Simulation summary

1. ZrHfN (space group Pmn2$_{1}$), (130) slab: DFT-r2SCAN work function 3.25 eV
2. Zr$_{2}$Y$_{2}$N$_{3}$ (space group C2/m), (001) slab: DFT-PBEsol work function 3.55 eV
3. GaSmSb$_{2}$ (space group C222$_{1}$), (041) slab: r²SCAN+rVV10 work function 4.05 eV
4. VHfGe (space group I4/mmm), (112) slab: DFT-r2SCAN work function 4.35 eV